Simulation summary

clean (0001) surface of cobalt, surface Co atom (bonded to 9 Co, and to C of the adsorbate; 0.2 Å above the adsorbate-free surface's top heavy atom) beside intact adsorbed MgCp2, coverage 1.19 × 10¹⁴ cm⁻²
functional: PBEsol ΔSCF on r2SCAN+rVV10 geometries
remark: its lab check passed, but had no case like this; partly dissociated, with a bond stretched by over 18%; its calibration, in a metal, may not carry over; at best metastable, as a reacted form is lower; about the mean of a spin-split line
core-level Co 2p3/2 binding energy (from the Fermi level, calibrated to one measured line): 778.14 eV

adsorbate-free CoSi2(111) cut to expose an intact Si-Co-Si sandwich layer, surface Co atom (bonded to 7 Si, and to Ni of the adsorbate; 0.5 Å below the adsorbate-free surface's top heavy atom) beside intact adsorbed NiCp2, coverage 0.91 × 10¹⁴ cm⁻²
functional: RPBE ΔSCF on r2SCAN+rVV10 geometries
remark: its lab check passed, but had no case like this; partly dissociated, with a bond stretched by over 18%; its calibration, in a metal, may not carry over
core-level Co 2p3/2 binding energy (from the Fermi level, calibrated to one measured line): 778.33 eV